Simulation summary

- Fe2VO5 (Cc): r2SCAN+U crystal density 4.87 g/cc, energy above the convex hull of competing phases 22 meV/atom
- Mn3N (P-6m2): DFT-PBEsol crystal density 8.18 g/cc, energy above the convex hull of competing phases 87 meV/atom, electronic DOS g(E_F) 0.80 per eV per atom
- BaGdO (P2_1/m): DFT-r2SCAN (remark: the magnetic order is undecided) largest atomic magnetic moment 6.94 μB, saturation magnetisation μ_0M_s 0.00 T, absolute spin polarisation at the Fermi level 0.00 %, ferromagnetic stabilization energy relative to the lowest competing magnetic order -14 meV per magnetic atom
- Y2ZrGeSe6 (P21/c): HSE06+D3 mean atomic volume 23 A^3/atom
- KBa4Bi3O (I4/mcm): DD-RSH-CAM with spin-orbit coupling theoretical smallest vertical gap relative to the band gap E_g, both from DD-RSH-CAM 0.10 eV
- PaFe2Al (Fm-3m): DFT-r2SCAN shear elastic modulus 63 GPa, Young's modulus 162 GPa
- Cs2LaF5 (Pnma): PBE0 mean atomic volume 25 A^3/atom
- GaReI6 (P6_322): r2SCAN+rVV10 net spin moment 0.0 Bohr magnetons per atom
- CuFeHf2O6 (P21/c): r2SCAN+U mean atomic volume 12 A^3/atom
- FeCrS3 (R3c): DFT-r2SCAN formation energy -0.7 eV atom⁻¹
- Hf2TiN4 (Cmc21): PET-MAD, harmonic, on a structure that the potential relaxed and DFT didn't wavenumber of the lowest-lying q = 0 optical phonon computed with an ML potential (negative for an unstable mode) 62 cm-1, highest Γ-point phonon frequency without LO-TO splitting (machine-learning potential) 719 cm-1, MLIP-predicted frequency of the softest cell-doubling mode (negative for an unstable mode) 43 cm-1, wavenumber of the largest imaginary mode from a machine-learned force field (written as negative, 0 if absent) 0 cm-1, maximum phonon frequency (machine-learning potential) 739 cm-1, average phonon frequency from a machine-learning interatomic potential 378 cm-1
- AgScS2 (C2), (1 0 -1) surface: DFT-r2SCAN γ_surf 0.4 J/m^2
- BiRhRuO6 (P2_1/c): r2SCAN+rVV10 mean atomic volume 12 A^3/atom
- S (Pnnm), (010) surface: r2SCAN+D4 γ_surf 0.1 J/m^2
- diamond-cubic Ge (Fd-3m), (100) surface: DFT-r2SCAN γ_surf 1.1 J/m^2 [experiment: Ge (Fd-3m): surface energy 1.06 J/m² ({111} implied)]
- MgHfPt2Sb2 (I-42d): r2SCAN+rVV10 crystal density 11.02 g/cc, energy above the convex hull of competing phases -86 meV/atom, E_coh per atom 5.33 eV atom⁻¹
- Ti3Nb2Mn7 (P-3m1): DFT-r2SCAN mean atomic volume 15 A^3/atom
- Cu3Sn2O5 (P1): r2SCAN+rVV10 crystal density 7.11 g/cc, energy above the convex hull of competing phases 61 meV/atom, E_coh per atom 4.63 eV atom⁻¹, electronic DOS g(E_F) 0.07 per eV per atom
- Ba5NiO2 (P-3m1): DFT-r2SCAN crystal density 4.73 g/cc, energy above the convex hull of competing phases 126 meV/atom, E_coh per atom 3.84 eV atom⁻¹, electronic DOS g(E_F) 0.53 per eV per atom
- LiMgZnTa2N5 (Cc): DFT-r2SCAN crystal density 6.82 g/cc, energy above the convex hull of competing phases 48 meV/atom, E_coh per atom 5.53 eV atom⁻¹
- NbSeO4 (P-1): r2SCAN+rVV10 mean atomic volume 15 A^3/atom
- Hf6N (R-3): DFT-r2SCAN formation energy -0.6 eV atom⁻¹
- LiFe4N4 (I4/m), (310) surface: DFT-r2SCAN γ_surf 1.4 J/m^2
- Nb8Si (R-3): DFT-r2SCAN net spin moment 0.0 Bohr magnetons per atom
- NiHf2O5 (Cmcm): r2SCAN+U theoretical minimum direct band gap 3.95 eV
- B13O6S9 (P3), (0001) surface: r2SCAN+rVV10 γ_surf 0.1 J/m^2
- Zr18O11 (Cmc2_1), treated as non-magnetic: DFT-r2SCAN mean atomic volume 15 A^3/atom
- Ge3MoN4 (P6_3): DFT-r2SCAN formation energy 0.1 eV atom⁻¹
- CaCl2-type platinum dioxide: r2SCAN+U formation energy -0.7 eV atom⁻¹ [experiment: PtO2 (phase not stated): formation enthalpy -134 kJ/mol, or -0.464 eV/atom (298 K)]
- CaCoCrVSe6 (Cm): DFT-r2SCAN mean atomic volume 23 A^3/atom
- CuZn9O10 (P1): r2SCAN+U+rVV10 formation energy -1.6 eV atom⁻¹
- Bi2Mg10Te7 (P2_1), (1 0 2) surface: r2SCAN+rVV10 γ_surf 0.4 J/m^2